DFT results

At the rev-vdW-DF2//r2SCAN+rVV10 level, the reaction C4H9S* → C4H8 + SH* at a full inhibitor layer of butanethiol (bound by BuSH + OH* → C4H9S* + H2O; 5.6 per nm²) on native copper oxide modeled as Cu2O(100) with 5.6 bridging OH nm⁻² (1.43 nm² cell) (remark: r2SCAN+rVV10 missed its lab check on layers' densities and losses) shows an activation barrier of 2.46 eV, a reaction energy (to the adsorbed products) of 0.91 eV, a reaction energy (to the separated products) of 1.35 eV and a desorption energy of the gaseous product of 0.44 eV.
At the LDA on r2SCAN geometries level, slip by 1/2[1-10] on the (111) plane in AlSb (F-43m, cubic) (in the shuffle set, under 3% tensile strain along the plane's normal, counting the work against that constant stress) (remark: not checked against measurements) shows a unstable stacking fault energy (also relaxed sideways) of 806 mJ/m².
At the r2SCAN meta-GGA level, Ir (Fm-3m, cubic) (in compression along [100], other stresses relaxed) (remark: past the first instability in r2SCAN) shows a stiffness of the softest long-wavelength acoustic wave (at 10% compressive strain) of 104.2 GPa and a stiffness of the softest long-wavelength acoustic wave (at 12% compressive strain) of 42.5 GPa.
According to HSE06 hybrid DFT, Li/V co-substituted wurtzite AlN with cation-site fractions of 8.33% Li and 8.33% V (stress-free, one quasi-random Al40Li4V4N48 cell) (remark: only r2SCAN+rVV10 found the lowest electronic state) has a static permittivity perpendicular to c (at fixed strain) of 9.92 and a static permittivity along c (at fixed strain) of 22.52.
At the r2SCAN-D4//ωB97X-D3(BJ) level, RhH(PF3)2 → RhH(PF3) + PF3 (gas phase) (remark: not checked against measurements) shows a bond dissociation energy at 0 K of 1.69 eV.
According to r2SCAN meta-GGA, TiN (Fm-3m, cubic) (under a constant hydrostatic pressure of 4 GPa, in tension along [111], other stresses relaxed, stress and strain counted from the hydrostatic state) has a transverse strain (along [1-10], at 15% tensile strain) of -2.8 %.
According to RPBE on r2SCAN geometries, slip by 1/3[-12-10] on the (10-10) plane in Zr (P6_3/mmc, hexagonal) (under 2% compressive biaxial strain in the plane) (remark: not checked against measurements) has a unstable stacking fault energy (relaxed only along the normal) of 132 mJ/m².
According to HISS, the complex formed by an interstitial H atom and an Al substitutional on Hf in m-HfO2 (net spin 1 μB at charge +1 and 0 μB at charge 0) (remark: the same atoms are lower as another defect; the host also self-traps holes; such barriers missed their lab check, and real ones can be far lower) has a classical capture barrier from the configuration-coordinate curves (hole capture at charge 0) of 0.03 eV and a Marcus capture barrier (hole capture at charge 0) of 0.03 eV.
At the DFT-LDA level, Pca21-phase HfO2 with Mo on 12.5% and vacancies on 6.25% of the cation sites, the vacancies compensating the dopant charge (stress-free, one quasi-random Hf26Mo4O64 cell) (remark: not checked against measurements) shows a mean optical permittivity of 5.51.
According to r2SCAN ΔSCF, a-InGaZnO4 (cooling rate 3 K/ps) (defect-free, quenched sample 8) (remark: such values missed their lab check; a learned potential made the glass) has a change in the mean binding-energy difference O 1s less In 3d (relative to crystalline In2O3) of 0.00 eV, a change in the mean binding-energy difference O 1s less Ga 2p (relative to crystalline β-Ga2O3) of -0.28 eV and a change in the mean binding-energy difference O 1s less Zn 2p (relative to crystalline ZnO) of -0.45 eV.
According to scalar-relativistic r2SCAN, the isolated neutral Tc–Ta diatomic system (lowest electronic state found, head-on collision, by centre-of-mass energy) (remark: not checked against measurements) has a distance of closest approach (at 300 eV) of 0.933 Å, a distance of closest approach (at 1000 eV) of 0.709 Å and a distance of closest approach (at 3000 eV) of 0.523 Å.
At the r2SCAN meta-GGA level, V_O–H complex near the a-HfO2/a-InGaZn4O7 interface (6.7 Å into the amorphous InGaZn4O7 from interface 1) (remark: one site in one model; not checked against measurements) shows a binding energy (positive if bound) relative to a free H atom (charge +1 before and after) of 3.65 eV.
According to r2SCAN+rVV10, the reaction SiMe3(NMe2) → SiMe3* + NMe2* (dissociative adsorption) on m-WO3(001) (clean) (1.08 nm² cell) (remark: not checked against measurements; a structure isn't fully relaxed) has a reaction energy (from the separated reactants to the product) of -1.00 eV.
According to CCSD(T)//ωB97X-D3(BJ), the gas-phase protolysis Rh(CH2CHCHCH2)Cp + N2H4 → Rh(CH2CHCHCH2)(NH2NH) + CpH (remark: the same calculation in ωB97M-V missed its lab check on transition metals' reaction enthalpies) has a reaction enthalpy at 298 K of 146.4 kJ/mol.
According to LAK on r2SCAN geometries, an H atom (neighbours In at 1.81 Å (which has 4 O), In at 2.12 Å (4 O); nearest O at 2.76 and 2.78 Å) at an O vacancy holding one H (charge +1; as H on metal; the missing O was bonded to 3 In; nearest metals In at 1.8 Å, In at 2.1 Å, In at 3.5 Å, In at 3.6 Å and In at 3.6 Å) in amorphous indium zinc oxide with an atomic In:Zn ratio of 2:1 (remark: such values missed their lab check, which had only other elements; a learned potential made the glass; includes a lasting rearrangement of the glass) has a quadrupole coupling C_Q of ²H of 0.068 MHz and a field-gradient asymmetry η of 0.03.
According to rev-vdW-DF2, *CH3CH2CH2CH → *CH3CH2CH2C + *H on RuAl(100) (Al-terminated) (remark: not checked against measurements) has a reaction energy (each species adsorbed separately) of 0.73 eV.